Computed values

compound & space group & theory & energy of adsorption of NH$_3$ from the D4-corrected HSE06 hybrid functional [eV] \\
\hline
(001) Ba$_2$CoO$_4$ surface & P2$_1$/c & the study of adsorption in HSE06+D4 (starting from r2SCAN's structures) & -0.78 \\